{"compound": "Pb2CGe", "space_group": "R3m", "method": "PET-MAD-S 1.6 (machine-learned potential)", "remark": "without LO-TO splitting", "highest phonon wavenumber at q = 0 (without LO–TO splitting) [cm-1]": 460}
{"compound": "In2Sc4BN7", "space_group": "Imm2", "method": "DFT-PBE", "calculated density [g/cm3]": 5.299, "average distance from each atom to its closest neighbor [Å]": 2.095, "a [Å]": 3.167, "unit-cell parameter b [Å]": 4.468, "lattice constant c [Å]": 22.96, "average of the 6 shortest interatomic distances from the B site [Å]": 2.267}
{"compound": "WTiO4", "space_group": "Cmmm", "method": "DFT (LDA)", "remark": "doubtful: it includes the strain energy of another functional's geometry", "formation energy from the elements [eV/atom]": -2.81}
{"compound": "TaWMo2S8", "space_group": "Pmm2", "system": "+1.2% uniaxial strain along [100]", "method": "DFT-PBE", "DOS within ~0.4 eV of E_F [states/eV per atom]": 0.215}
{"compound": "Sr3HfTiO7", "space_group": "I4mm", "system": "-1.2% uniaxial strain along [100]", "method": "DFT-PBEsol", "total energy per atom referenced to zero strain [meV per atom]": 1.853, "tension-positive uniaxial stress [GPa]": -3.479}
{"compound": "AlB2N3", "space_group": "C2/m", "method": "DFT-HSE06", "theoretical band-gap energy [eV]": 4.44}
{"compound": "LaGdV2O6", "space_group": "P4/mmm", "method": "DFT-PBE", "remark": "not the ground state; doubtful", "DOS within ~0.2 eV of E_F [states/eV per atom]": 0.849, "degree of spin polarisation around E_F [%]": 0.11, "highest spin moment of any atom [Bohr magnetons]": 6.678}
{"compound": "MoZrN2", "space_group": "P-6m2", "method": "DFT-PBEsol", "lowest optical-branch frequency at the BZ center (negative for an imaginary mode) [cm-1]": 135.7}